DFT results

amorphous In-Ga-Zn oxide (In:Ga:Zn = 3:1:1), In atom (bonded to 5 O; to 6 O without the defect; 2.84 Å from the defect) at interstitial H (charge -1; as a hydroxyl; nearest metals Zn at 2.5 Å, Ga at 2.5 Å, Zn at 2.5 Å, In at 2.6 Å and In at 2.8 Å) | r²SCAN (remark: such values missed their lab check, which had only other elements; a learned potential made the glass; it may ionize in a larger cell; metals trap two of the electrons, and in HSE06 such forms are almost never as stable as charge +1; includes a lasting rearrangement of the glass) | quadrupole coupling C_Q of ¹¹⁵In 209 MHz | field-gradient asymmetry η 0.57
a-InGaZnO (In:Ga:Zn = 1:1:4), In atom (bonded to 5 O at 2.05 to 2.15 Å), defect-free, melt-quenched sample 1 | r²SCAN with semicore states (remark: such values missed their lab check, which had only other elements; a learned potential made the glass) | quadrupole coupling C_Q of ¹¹⁵In 241 MHz
amorphous In-Ga-Zn oxide (In:Ga:Zn = 2:3:1), In atom (bonded to 6 O; 3.03 Å from the defect) at interstitial H (charge -1; as H on metal; nearest metals In at 1.8 Å, In at 2.1 Å, Ga at 2.9 Å, In at 3.0 Å and Ga at 3.4 Å) | HSE06 on r²SCAN geometries (remark: such values missed their lab check, which had only other elements; a learned potential made the glass; usually not the lowest form at this charge) | quadrupole coupling C_Q of ¹¹⁵In -158 MHz
a-InGaZnO (In:Ga:Zn = 3:2:1), In atom (bonded to 5 O; 3.44 Å from the defect) at an O vacancy holding one H (charge +1; as H on metal; the missing O was bonded to 2 In, 1 Ga and 1 Zn; nearest metals Ga at 1.9 Å, Zn at 2.5 Å, In at 2.7 Å, In at 3.1 Å and In at 3.6 Å) | r²SCAN (remark: such values missed their lab check, which had only other elements; a learned potential made the glass) | quadrupole coupling C_Q of ¹¹⁵In 160 MHz | field-gradient asymmetry η 0.38